compound & case & theory & remark & result \\
\hline
bare Ir(111) slab & S atom (bonded to 3 Ir of the surface) of adsorbed atomic S, coverage 0.98 × 10¹⁴ cm⁻² & r²SCAN ΔSCF on r²SCAN+rVV10 geometries & - & core-level S 2p3/2 binding energy (from the Fermi level, calibrated to one measured line) 162.00 eV \\
low-cristobalite SiO2 (101) facet terminated by single silanols at 4.9/nm² & S atom (in a molecule with no bond to the surface; bonded to H and C; accepting an H bond from O) of intact adsorbed PhSH, coverage 0.61 × 10¹⁴ cm⁻² & HSE06 ΔSCF on r²SCAN+rVV10 geometries & its lab check passed, but had no case like this & core-level S 2p3/2 binding energy (from the vacuum level of the adsorbate-free surface, calibrated to one measured line) 169.26 eV \\
bare Co(0001) slab & S atom (in C4H4S; bonded to C, and to 2 Co of the surface) of reacted thiophene (rearranged), coverage 1.19 × 10¹⁴ cm⁻² & PBEsol ΔSCF on r²SCAN+rVV10 geometries & its lab check passed, but had no case like this; other products may be lower & core-level S 2p3/2 binding energy (from the Fermi level, calibrated to one measured line) 162.38 eV \\
Ru(0001), with a quarter layer of O in hcp hollows (2×2) & S atom (bonded to H and C, and to Ru of the surface; donating an H bond to O) of intact adsorbed MeSH, coverage 0.99 per nm² & PBEsol ΔSCF on r²SCAN+rVV10 geometries & its lab check passed, but had no case like this & core-level S 2p3/2 binding energy (from the Fermi level, calibrated to one measured line) 163.41 eV \\